Compound  Space group  System  Theory  Remark  Result
Sn2GeSSe5  P3m1, #156  -  r2SCAN+D3(BJ)  -  wavenumber of the lowest-lying optical phonon at the Brillouin zone centre (negative if imaginary) 18.37 1/cm
Cs3Rb3Cl2Br4  C2  -  HSE12  -  effective mass of electrons 0.39 m0
InAl3Sb4  P3m1, #156  +1% biaxial strain in the (11-20) plane  HSE06  -  unit-cell parameter a 4.440 Å; lattice constant c 14.70 Å; mass density 4.554 g cm⁻³; ⟨dNN⟩ 2.706 Å; d_min(In–first shell) 2.776 Å; maximum distance from In to its first-shell neighbors 2.849 Å
ScAgGa  Imm2, #44  -  optB86b-vdW  -  calculated band gap 0.00 eV
CdPt2Si2  C2/m, #12  -  r2SCAN+rVV10  -  D(E) averaged from about 0.2 eV below to about 0.2 eV above EF 0.303 states/eV per atom
PbGe7  I-42m, #121  -  WC  doubtful: it includes the strain energy of another functional's geometry  formation energy from the elements 0.10 eV per atom
Ca3SbBr3  Pm-3m, #221  -  MACE-MPA-0 (machine-learned potential)  -  bulk elastic modulus 33 GPa
SrCaCu2Si2  P4mm, #99  -  HSE06  without LO-TO splitting  highest phonon wavenumber at q = 0 (without LO–TO splitting) 277 1/cm
CaBiPO6  P312, #149  -  AM05  -  average high-frequency dielectric constant 4.363; static refractive index n(0) averaged over directions 2.089; linear birefringence (e-ray index minus o-ray index) -0.438
AlYZn4  P6/mmm, #191  -  PBEsol  -  wavenumber of the lowest-lying optical phonon at the Brillouin zone centre (negative if imaginary) 58.94 1/cm; phonon contribution to the basal-plane electrical resistivity at 300 K 16.00 μΩ-cm; 300 K lattice-scattering resistivity along c 15.43 μΩ-cm; electron-phonon coupling constant λ 0.353; electron mean free path at 300 K 9.945 nm
Mg4GeSe5  I4/m, #87  -  vdW-DF2  doubtful: the cell's symmetry or starting geometry may have kept it from a lower structure  formation energy from the elements -1.09 eV per atom
Ga2Se2Te  R-3m  on the lattice of Sb2Se2Te  r2SCAN+rVV10  -  calculated band gap 0.00 eV
CsNaPo  P4/nmm  -  r2SCAN  -  mean atomic volume 43.4 Å³ per atom
YZnNiPb2  I-4m2, #119  -  PBEsol  -  D(E) averaged from about 0.2 eV below to about 0.2 eV above EF 0.299 states/eV per atom
MoRuIrO6  P3m1, #156  +1% biaxial strain in the (0001) plane  r2SCAN  -  net spin moment 0.21 Bohr magnetons per atom
Ag3NbSe2Te2  Cmm2, #35  -  PBEsol  -  bulk elastic modulus 25 GPa